Computed values

Within r2SCAN meta-GGA, Y2NiPd [P21/m] is found to have an absorption of a small sphere in water (400 to 700 nm) of 20 μm²/μm³ and an absorption of a small sphere in water (700 to 1350 nm) of 5.8 μm²/μm³.
Sr<sub>2</sub>Ni<sub>3</sub>CuSi<sub>2</sub> [P3m1] was studied in r2SCAN meta-GGA, where its absorption of a small sphere in water (400 to 700 nm) equals 29 μm²/μm³ and its absorption of a small sphere in water (700 to 1350 nm) equals 5.5 μm²/μm³.
CaMg2Zn [Cmcm] was studied in r2SCAN meta-GGA, where its absorption of a small sphere in water (400 to 700 nm) equals 23 μm²/μm³ and its absorption of a small sphere in water (700 to 1350 nm) equals 3.0 μm²/μm³.
Within r2SCAN meta-GGA, TaIr3 [P63/mmc] is found to have an absorption of a small sphere in water (400 to 700 nm) of 6.1 μm²/μm³ and an absorption of a small sphere in water (700 to 1350 nm) of 4.4 μm²/μm³.
Within r2SCAN meta-GGA, Au5AlBi [P4/mmm] is found to have an absorption of a small sphere in water (400 to 700 nm) of 19 μm²/μm³ and an absorption of a small sphere in water (700 to 1350 nm) of 2.3 μm²/μm³.
CaPdAuSn [F-43m] was studied in r2SCAN meta-GGA, where its absorption of a small sphere in water (400 to 700 nm) equals 30 μm²/μm³ and its absorption of a small sphere in water (700 to 1350 nm) equals 4.2 μm²/μm³.
Ca6Ag5Si [Cmmm] was studied in r2SCAN meta-GGA, where its absorption of a small sphere in water (400 to 700 nm) equals 42 μm²/μm³ and its absorption of a small sphere in water (700 to 1350 nm) equals 5.1 μm²/μm³.
Ti<sub>2</sub>Ni<sub>2</sub>Ag [P4/mbm] was studied in r2SCAN meta-GGA, where its absorption of a small sphere in water (400 to 700 nm) equals 12 μm²/μm³ and its absorption of a small sphere in water (700 to 1350 nm) equals 5.2 μm²/μm³.